Computed values

Q: What does r2SCAN+U give for LiNiBO3 in P-6?
A: The ρ is 3.71 g cm⁻³ and the E_compound − E_competing phases is 35 meV atom⁻¹.

Task: estimate the r2SCAN result for the Li-Ni-In compound Li₃Ni₂In₃ in R3m, no. 160.
Answer: theoretical energy gap 0.00 eV

Task: estimate the r2SCAN+rVV10 result for the La-Sn compound LaSn₂ in Cmmm, no. 65.
Answer: bulk elastic modulus 53 GPa

Task: estimate the r2SCAN+rVV10 result for Sr8LuMn15Sb16 in Cm.
Answer: ρ 5.39 g cm⁻³, E_compound − E_competing phases 30 meV atom⁻¹, E_coh 3.59 eV/atom and DOS at the Fermi level 0.28 per eV per atom

Q: What does r2SCAN give for perovskite CrYO₃(100)?
A: The adsorption energy of intact H₂ (r²SCAN) is -0.17 eV.

Q: What does r2SCAN give for CuHg₂AlTe₄ (copper mercury aluminum telluride) in Pmn2₁, no. 31?
A: The formation energy from the elements is -0.30 eV/atom.

Q: What does r2SCAN+rVV10 give for La₆BiS₄ (lanthanum bismuth sulfide) in Cmcm, no. 63?
A: The shear modulus is 30 GPa and the Young's modulus is 79 GPa.

Task: estimate the r2SCAN result for the (112) surface plane of MnGaGe (manganese gallium germanide) in P4/nmm, no. 129.
Answer: work function 4.27 eV

Task: estimate the HSE06+D3 result for Bi₂GeS₄ in R3̄m, no. 166.
Answer: volume 23.1 Å3/atom

Q: What does GW (G₀W₀@HSE06) give for Ca₃VN₃ (calcium vanadium nitride) in Cmcm, no. 63 (start: HSE06)?
A: The theoretical energy gap is 2.07 eV.

Q: What does G0W0 with spin-orbit coupling give for BiAlB₂O₆ in R3̄, no. 148?
A: The theoretical energy gap is 5.29 eV.

Task: estimate the the study of adsorption in HSE06+D4 (starting from r2SCAN+rVV10's structures) result for the (102) surface plane of AgMg₂InTe₄ (silver magnesium indium telluride) in I4̄2m, no. 121 (remark: at this coverage).
Answer: H adsorption energy (HSE06+D4) 0.99 eV